Simulation summary

Calculations on randomly placed W atoms on Ti sites in TiSi2 in Fddd (11.9 per 100 lattice sites, or 36% of the Ti sites) with DFT-PBEsol yield a typical nearest-neighbor distance d(W–W) of 3.19 angstrom, a typical shortest W–Ti distance for each W atom of 3.16 angstrom, a typical shortest W–Si distance for each W atom of 2.54 angstrom, a typical nearest-neighbor distance d(Ti–Ti) of 3.15 angstrom, a typical shortest Ti–Si distance for each Ti atom of 2.52 angstrom and a typical nearest-neighbor distance d(Si–Si) of 2.49 angstrom.